Calculated properties

| compound | space group | system | theory | remark | result |
|---|---|---|---|---|---|
| W3MoO12 | Cm | - | DFT (PBEsol) | doubtful | mean high-frequency relative permittivity 6.200; long-wavelength index of refraction (isotropic average) 2.490 |
| HgZnS2 | R3m | - | GLLB-SC | - | theoretical band gap 1.23 eV |
| Zn2SnGeO6 | R3 | - | DFT (LDA) | - | theoretical maximum gap around the Fermi energy 1.994 eV; theoretical ε(lowest unoccupied) − ε(highest occupied) 1.994 eV |
| YAlO3 | Pnma | (100) surface, 10.7 Å film | revPBE | - | VBM depth below vacuum 6.13 eV |